DFT results

| formula | symmetry | system | theory | remark | result |
|---|---|---|---|---|---|
| ordered Mg0.75Cd0.25 | Pm-3m | (111)-oriented surface, 12.5 Å slab | LDA | doubtful | density of states within about 0.2 eV of the Fermi level 0.450 states/eV per atom |
| Al2Cu | - | (001) slab, ~13 Å thick ({111} of the parent cubic lattice) | r2SCAN | - | density of states within about 0.2 eV of the Fermi level 0.339 states/eV per atom |
| AgCuAl3 | P3m1 | (11-20)-oriented surface, 8.4 Å slab | PBE | - | density of states within about 0.2 eV of the Fermi level 0.336 states/eV per atom |
| TaNbO2S2 | Cm | ultrathin sheet, 2 monolayers | PBE | - | density of states within about 0.2 eV of the Fermi level 0.407 states/eV per atom |
| Ta3NbC4 | C2/m | (010) surface, 6.3 Å film | PBEsol | - | density of states within about 0.2 eV of the Fermi level 0.409 states/eV per atom |
| AlB2-type vanadium diboride | - | (11-20)-oriented surface, 9.0 Å slab | LDA | - | density of states within about 0.2 eV of the Fermi level 0.445 states/eV per atom |
| ditantalum carbide | - | (10-10) slab, ca. 8 Å thick, outermost tantalum exchanged for vanadium | PBEsol | - | density of states within about 0.2 eV of the Fermi level 0.727 states/eV per atom; spin polarisation near the Fermi level 15.89 % |
| NbV2Si6 | C222 | - | PBE | - | density of states within about 0.2 eV of the Fermi level 0.518 states/eV per atom |
| ordered Hf0.25Ti0.75N | P4/mmm | - | PBE | - | density of states within about 0.2 eV of the Fermi level 0.424 states/eV per atom |
| HfTi2N3 | C2/c | (010) surface, 13.8 Å film | PBE | - | density of states within about 0.2 eV of the Fermi level 0.432 states/eV per atom |
| LaCo2Ge2 | I4/mmm | (100) surface, 8.0 Å film | r2SCAN+rVV10+SOC | - | density of states within about 0.2 eV of the Fermi level 0.622 states/eV per atom |
| ordered Ba0.5Sr0.5Si2 | I-4m2 | (100)-oriented surface, 4.5 Å slab | vdW-DF-cx | - | density of states within about 0.2 eV of the Fermi level 0.526 states/eV per atom |
| ZrFePdSi2 | I-4m2 | - | PBE | - | density of states within about 0.2 eV of the Fermi level 0.548 states/eV per atom; shear modulus (Hill average) 88.65 GPa; Young's modulus (Hill average) 227.3 GPa; elastic constant C11 266.9 GPa; elastic constant C12 126.2 GPa; elastic constant C13 117.8 GPa |
| TaNb2N3 | Cm | (010)-oriented surface, 5.9 Å slab | r2SCAN | - | density of states within about 0.2 eV of the Fermi level 0.587 states/eV per atom |
| NiAgIn4 | I422 | - | PBEsol | - | density of states within about 0.2 eV of the Fermi level 0.483 states/eV per atom |
| NiSBr | Pmmn | - | rev-vdW-DF2 | - | density of states within about 0.2 eV of the Fermi level 0.578 states/eV per atom |
| PbSi3C3Sn | P3m1 | ultrathin sheet, 1L | PW91 | doubtful: the k-mesh, or the interpolation on it, may be too coarse | density of states within about 0.2 eV of the Fermi level 0.228 states/eV per atom |
| zinc-blende iron mononitride | - | (110)-oriented surface, 4.4 Å slab | r2SCAN | doubtful | density of states within about 0.2 eV of the Fermi level 0.694 states/eV per atom |
| RuNbO4 | Cmmm | (010)-oriented surface, 9.9 Å slab | PBE | - | density of states within about 0.2 eV of the Fermi level 0.725 states/eV per atom |
| CoAg | P-6m2 | (11-20) surface, 5.3 Å film | PBE | - | density of states within about 0.2 eV of the Fermi level 1.028 states/eV per atom; largest spin moment on one atom 1.839 μB |
| Pb3Si5 | R3m | (11-20) surface, 10.7 Å film | LDA | - | density of states within about 0.2 eV of the Fermi level 0.312 states/eV per atom |
| MnFe6 | C2/m | - | PBEsol | - | density of states within about 0.2 eV of the Fermi level 1.041 states/eV per atom; spin polarisation near the Fermi level 50.89 %; largest spin moment on one atom 2.249 μB |
| B2 nickel monoaluminide | - | (110)-oriented surface, 12.2 Å slab | RPBE | - | density of states within about 0.2 eV of the Fermi level 0.478 states/eV per atom |
| HfMo | Cmmm | (010) surface, 12.3 Å film | PBE | - | density of states within about 0.2 eV of the Fermi level 1.017 states/eV per atom |